Within r2SCAN, Zr2TiSn (P4/mmm) is found to have a N(E) within ~0.4 eV of EF of 1.200 states/eV per atom.
RuIr8 (I4/mmm) was studied in SevenNet-0 (machine-learned potential), where its C44 equals 83.29 GPa, its Poisson's ratio (Voigt–Reuss–Hill average) equals 0.403, its polycrystalline longitudinal sound velocity equals 4.358 km/s, its shear sound speed (polycrystalline) equals 1.754 km/s and its Debye temperature ΘD from the average sound velocity equals 242.6 K.
Within r2SCAN+D3(BJ)+SOC, the HfIrGe(100) surface (Pnma) (9.7-Å-thick slab) is found to have a N(E) within ~0.2 eV of EF of 0.349 states/eV per atom.
Within r2SCAN, Fe_Ni (site 2 of 2) in Sc4CoNi3 (P4/mmm) (substitution level 1/12) is found to have a N(E) within ~0.4 eV of EF of 0.569 states/eV per atom, a spin polarisation of the electronic states near the Fermi level of 2.76 % and a maximum local spin moment of 1.388 μB.
Within PET-OMat-S (machine-learned potential), Sr2La6Li3Mg (I4mm) is found to have a GH of 11.10 GPa, a Hill Young's modulus EH of 28.30 GPa, a maximum phonon frequency at Γ (simulation cell) of 289.1 cm⁻¹, a mixing energy relative to SrLa3Mg2 and SrLa3Li2 in the P4/mmm structure of -1.012 meV/atom, a Poisson's ratio (Voigt–Reuss–Hill average) of 0.275 and a polycrystalline longitudinal sound velocity of 2.926 km/s.
the La6GeTe5(010) surface (C2/m) (20.2-Å-thick slab) was studied in r2SCAN, where its N(E) within ~0.2 eV of EF equals 0.559 states/eV per atom.
CsO3Cl (R3m) was studied in HSE06@PBE, where its computed largest gap near EF equals 6.983 eV and its computed E_LUMO − E_HOMO equals 6.983 eV.
the Au2Bi3(0001) surface (P63/mmc) (20.0-Å-thick slab) was studied in HSE06, where its N(E) within ~0.2 eV of EF equals 0.435 states/eV per atom.
Within PBEsol, the Zr4NiAg(101) surface (P4/mcc) (4.1-Å-thick slab) is found to have a N(E) within ~0.2 eV of EF of 1.409 states/eV per atom.
Within r2SCAN+D3(BJ)+SOC, Cs2ZnP2Se6 (P-1) is found to have a computed largest gap near EF of 2.294 eV and a computed E_LUMO − E_HOMO of 2.294 eV.
Neutral V_Mg in Mg2PtPd (Cmmm) (32-atom supercell, elemental reference states) was studied in r2SCAN, where its ΔEf equals 2.53 eV.
TiMnRuAl (F-43m) was studied in HSE06, where its N(E) within ~0.2 eV of EF equals 0.406 states/eV per atom, its spin polarisation of the electronic states near the Fermi level equals 1.57 % and its maximum local spin moment equals 3.986 μB.
Within PBEsol+DMFT, Zr4NiSn (P4/mcc) is found to have a highest long-lived on-site d-electron moment in the paramagnetic (PM) phase of 0.069 μB and a maximum instantaneous local moment of a d shell of 1.062 μB.
Ag substituting for Pt in PdPtSn (P-62m) (1 in 9) was studied in PBEsol, where its N(E) within ~0.4 eV of EF equals 0.265 states/eV per atom.
the Mn2Ag2AlS6(010) surface (C2/m) (10.1-Å-thick slab) was studied in PBEsol, where its γ_surf equals 0.57 J/m^2.
Within HSE06, the Sc6Te3SeS2(010) surface (C2/m) (11.6-Å-thick slab) is found to have a computed bandgap of 0.00 eV.
the TaNbNi(110) surface (Fmmm) (4.2-Å-thick slab) was studied in r2SCAN, where its WF equals 4.05 eV.
Within HSE12, Cu3AsS4 (I-42m) is found to have a N(E) within ~0.4 eV of EF of 0.000 states/eV per atom.
ScIrAl2 (Cmcm) was studied in PBEsol, where its lowest optical phonon frequency at Γ (imaginary shown as negative) equals 97.44 cm⁻¹.
NbMoIr3Co3 (Amm2) was studied in PBEsol, where its N(E) within ~0.4 eV of EF equals 0.820 states/eV per atom, its spin polarisation of the electronic states near the Fermi level equals 1.45 %, its maximum local spin moment equals 0.228 μB and its mixing energy relative to Mo2Ir3Co3 and Nb2Ir3Co3 in the P-6m2 structure equals 2.673 meV/atom.
Within r2SCAN, Sn substituting for Si in Ir2Ni4GaSi (P-4m2) (1 in 4) is found to have a N(E) within ~0.4 eV of EF of 0.740 states/eV per atom, a spin polarisation of the electronic states near the Fermi level of -49.65 %, a net spin magnetisation per cell of 10.43 μB and a maximum local spin moment of 0.796 μB.
Within MS-PBEl, P substituting for S (site 5 of 5) in Hf2Zr2S5Se3 (P3m1) (1 in 15) (remark: doubtful) is found to have a net spin magnetisation per cell of 0.994 μB and a maximum local spin moment of 0.224 μB.
the CuClI(100) surface (P-1) (8.1-Å-thick slab) was studied in HISS, where its WF equals 7.05 eV.
The (10-10) surface of CsIBr2 (R-3m) (14.8 Å film) was studied in HSE06, where its ionization potential (IP) equals 6.57 eV.
the Hg3Se2Te(010) surface (Cc) (6.7-Å-thick slab) was studied in PBEsol, where its ionization potential (IP) equals 5.13 eV.
Within MACE-MPA-0 (machine-learned potential), Sr2Pb4Te3Se3 (C2/m) is found to have a heat of formation of -0.94 eV/atom.
Within r2SCAN+SOC, the Ti2Ru4PtAl3(11-20) surface (R3m) (8.5-Å-thick slab) is found to have a WF of 4.68 eV.
Within HSE06, Ba3Sr3Ca8 (P-1) is found to have a N(E) within ~0.4 eV of EF of 1.031 states/eV per atom.
Within r2SCAN, the (100) surface of BaPd2GaSb (P4/nmm) (6.9 Å film) is found to have a N(E) within ~0.2 eV of EF of 0.806 states/eV per atom.
Within MS-PBEl, the LiMoOsAl(110) surface (F-43m) (4.3-Å-thick slab) is found to have a computed bandgap of 0.00 eV.
Cl_F in MgVF6 (R-3) (substitution level 1/24) was studied in PBEsol, where its spin polarisation of the electronic states near the Fermi level equals 99.47 %, its net spin magnetisation per cell equals 4 μB and its maximum local spin moment equals 0.856 μB.
Within LDA, In_Ga in GaAs (substitution level 1/27) is found to have a computed largest gap near EF of 0.242 eV and a computed E_LUMO − E_HOMO of 0.242 eV. In the lab, undoped GaAs (F-43m) shows a band gap of 1.43 eV (bulk).